Computed values

threefold-coordinated Si atom bonded to two O and one Si near the interface of SiO2 on Si0.75Ge0.25(110) strained to the in-plane lattice constant of Si, 1.4 Å into the amorphous SiO2 from interface 1, total charge 0, reaction: Si• + HF → Si-F + H by r2SCAN + transition-state theory with a kT/h prefactor (remark: one path at one site in one model; not checked against measurements) => log10 of the ZPE-corrected forward rate constant in s⁻¹ at 125 °C 4.4, log10 of the ZPE-corrected forward rate constant in s⁻¹ at 400 °C 8.1, log10 of the reverse-reaction rate per second with zero-point vibrational energy correction, 125 °C -10.2, log10 of the reverse-reaction rate per second with zero-point vibrational energy correction, 400 °C -0.5
non-defect O atom near the interface of a-In3GaZn2O8 with an a-HfO2 overlayer, 1.6 Å into the amorphous In3GaZn2O8 from interface 2, total charge +1, reaction: O-H → H on another O, sought towards the channel's middle by r2SCAN + transition-state theory with a kT/h prefactor (remark: one path at one site in one model; the reactants have a lower arrangement; not checked against measurements) => log10 of the ZPE-corrected forward rate constant in s⁻¹ at 125 °C 9.8, log10 of the ZPE-corrected forward rate constant in s⁻¹ at 400 °C 11.3
regular Hf-O bond near the interface of HfO2/nitrided SiO2 on Si(001), 1.1 Å into the amorphous SiO2 from interface 2, the first interface of SiO2 with HfO2, total charge 0, reaction: Hf-O + H2 → Hf-H + H-O by r2SCAN + transition-state theory with a kT/h prefactor (remark: one path at one site in one model; the bonds that change differ from those named; an end point may not be fully relaxed; not checked against measurements) => log10 of the ZPE-corrected forward rate constant in s⁻¹ at 125 °C -20.8, log10 of the ZPE-corrected forward rate constant in s⁻¹ at 400 °C -6.8, log10 of the reverse-reaction rate per second with zero-point vibrational energy correction, 125 °C 3.8, log10 of the reverse-reaction rate per second with zero-point vibrational energy correction, 400 °C 7.7
a regular Si-O bond near the interface of SiO2 on the polar faces of GaN, 1.3 Å into the amorphous SiO2 from interface 1, the Ga face, (0001), of GaN against SiO2, total charge 0, reaction: Si-O + H2O → Si-OH + H-O by r2SCAN + transition-state theory with a kT/h prefactor (remark: one path at one site in one model; an end point may not be fully relaxed; more than one step, with one saddle converged; not checked against measurements) => log10 of the ZPE-corrected forward rate constant in s⁻¹ at 125 °C -15.8, log10 of the ZPE-corrected forward rate constant in s⁻¹ at 400 °C -3.8